{"formula": "half-Heusler CoNbGe", "xc": "DFT-PBEsol", "shear modulus [GPa]": 105, "Young's modulus [GPa]": 268}
{"formula": "Cu5Si", "sg": "C2/m", "xc": "DFT-r2SCAN", "shear modulus [GPa]": 56, "Young's modulus [GPa]": 151}
{"formula": "K4MgBr6", "sg": "R-3c", "xc": "r2SCAN+rVV10", "shear modulus [GPa]": 11, "Young's modulus [GPa]": 27}
{"formula": "Ti7Mg2O15", "sg": "P21/m", "xc": "DFT-r2SCAN", "shear modulus [GPa]": 75, "Young's modulus [GPa]": 199}
{"formula": "Hf2MnIr", "sg": "Fm-3m", "xc": "DFT-r2SCAN", "shear modulus [GPa]": 103, "Young's modulus [GPa]": 263}
{"formula": "Sc12AlSe16", "sg": "P2/m", "xc": "DFT-r2SCAN", "shear modulus [GPa]": 43, "Young's modulus [GPa]": 104}
{"formula": "Ga2ScLu3Sr9O18", "sg": "P-3c1", "xc": "DFT-r2SCAN", "shear modulus [GPa]": 60, "Young's modulus [GPa]": 151}
{"formula": "HfCa6O8", "sg": "Fm-3m", "xc": "DFT-r2SCAN", "shear modulus [GPa]": 74, "Young's modulus [GPa]": 181}
{"formula": "Sc2IrTe6", "sg": "P-3m1", "xc": "r2SCAN+rVV10", "shear modulus [GPa]": 12, "Young's modulus [GPa]": 32}
{"formula": "SnAlGaMgN4", "sg": "P-421c", "xc": "DFT-r2SCAN", "shear modulus [GPa]": 87, "Young's modulus [GPa]": 220}
{"formula": "HgIn2SnP4", "sg": "P-42m", "xc": "DFT-PBEsol", "shear modulus [GPa]": 31, "Young's modulus [GPa]": 80}
{"formula": "Ni2Cu7Be8Pb", "sg": "P4/nmm", "xc": "DFT-PBEsol", "shear modulus [GPa]": 49, "Young's modulus [GPa]": 128}